## In2GaAsBi2 (Imm2, no. 44)
DFT (PBEsol) results
volume: 32.3 Å³ per atom

## Ta2CrFe (Fm-3m, no. 225), +3% biaxial strain in the (001) plane, other dimensions held
DFT (PBEsol) results
density of states within about 0.2 eV of the Fermi level: 0.548 states/eV per atom
mean Fermi velocity: 2.658 10⁵ m/s
energy relative to the unstrained cell: 44.84 meV/atom
mean in-plane stress, positive in tension: 15.94 GPa

## B19 MoRh (Pmma, no. 51), +1.5% shear strain between [100] and [001]
PET-MAD-S 1.6 (machine-learned potential) results
energy relative to the unstrained cell: 0.983 meV/atom
shear stress: 1.455 GPa

## Zn2SnSiAs3P (P1, no. 1)
DFT (PBEsol) results
highest zone-centre vibration of the computed cell: 430.6 cm⁻¹
energy of mixing from Zn2SnSiAs4 and Zn2SnSiP4 in the I-4 structure: 2.581 meV/atom

## Mn3HgTe4 (P1, no. 1), -3% uniaxial strain along [010]
DFT (PBEsol) results
volume: 30.0 Å³ per atom

## Ti2MoRu (Fm-3m, no. 225)
mBEEF results
volume: 14.8 Å³ per atom

## Mo3Cr (Immm, no. 71), +2% biaxial strain in the (001) plane
DFT (PBEsol) results
density of states within about 0.2 eV of the Fermi level: 0.717 states/eV per atom
mean Fermi velocity: 5.812 10⁵ m/s
energy relative to the unstrained cell: 14.86 meV/atom
mean in-plane stress, positive in tension: 7.946 GPa

## tetradymite-type Bi2Te2Se, +5.4% shear strain between [11-20] and [1-100]
GFN1-xTB (tight binding) results
energy relative to the unstrained cell: 6.794 meV/atom
shear stress: 1.402 GPa

## Pb3CdSe2Te2 (R-3m, no. 166)
r²SCAN+rVV10 results
volume: 29.7 Å³ per atom

## La3GaC (Pm-3m)
hybrid DFT (HSE06) results
Poisson's ratio (Hill average): 0.212
longitudinal speed of sound in a polycrystal: 4.424 km/s
transverse speed of sound in a polycrystal: 2.675 km/s
elastic Debye temperature: 289.6 K

## MgNb2B6 (P6/mmm, no. 191)
DFT (r2SCAN) results
formation energy: -0.63 eV per atom

## Ga3B2As4Sb (R3m, no. 160)
HSEsol results
computed band gap: 0.00 eV